Calculated properties

orthorhombic yttrium iridium germanide (YIrGe) (Pnma, No. 62), (110)-oriented surface, 7.2 Å slab by hybrid DFT (HSE06) => electron work function 3.83 eV
(001)-oriented MnP-type FeAs surface, 11.8 Å slab by DFT-PBEsol (remark: not the ground state) => electron work function 4.84 eV
(101)-oriented tetragonal intermetallic Sc5Au4In surface (P4/mmm, No. 123), 13.2 Å slab by DFT (r2SCAN) => electron work function 3.65 eV
(11-20)-oriented rhombohedral intermetallic RuCo2PtAl4 surface (R-3m, No. 166), 6.2 Å slab by DFT (r2SCAN) => electron work function 4.86 eV